DFT results

* WSiC2 in R3m: r2SCAN+rVV10 (remark: doubtful: it includes the strain energy of another functional's geometry) E_form 0.27 eV/atom
* In2SeS in No. 8: PBE+D3(BJ) E_form -0.55 eV/atom
* Sr2ScTaO6 in No. 12: DFT (PBEsol) (remark: doubtful: it includes the strain energy of another functional's geometry) E_form -3.27 eV/atom
* spinel cadmium indium sulfide: DFT (PBE) (remark: doubtful: it includes the strain energy of another functional's geometry) E_form -0.64 eV/atom
* CaZn3Se4 in No. 38: WC (remark: doubtful: it includes the strain energy of another functional's geometry) E_form -0.83 eV/atom
* Ba2CuS3 in No. 174: SevenNet-l3i5 (machine-learned potential) E_form -1.18 eV/atom
* Cu3Ga3Sn2 in No. 99: r2SCAN meta-GGA E_form 0.17 eV/atom
* Ti6PtPd in No. 123: PET-OMat-S (machine-learned potential) E_form -0.39 eV/atom
* GeSiO4 in No. 166: SevenNet-l3i5 (machine-learned potential) E_form -2.14 eV/atom
* SnCr3O7 in No. 11: PBE+U E_form -1.96 eV/atom
* CuSnO2 in P4mm: vdW-DF2 E_form -1.04 eV/atom
* HfZrGe2O8 in No. 82: MACE-MPA-0+D3(BJ) (machine-learned potential) E_form -2.82 eV/atom
* beta-lithium orthovanadate: DFT (PBE) E_form -2.41 eV/atom
* W3TaS4Se4 in No. 156: PBE+D3(BJ) E_form -0.80 eV/atom
* CuBiS2 in No. 160: DFT (PBEsol) E_form -0.13 eV/atom; vs lab value: CuBiS2 (Pnma): formation enthalpy -138.2 kJ/mol (298 K, EMF)
* RbPbI3 in Cmcm: DFT (PBEsol) E_form -1.17 eV/atom